## orthorhombic InAlPAs (Pmm2), point defect Si$_\text{P}$, 1 in 8
r²SCAN results
calculated largest energy gap near the Fermi level: 1.376 eV
calculated occupied-unoccupied gap: 0.000 eV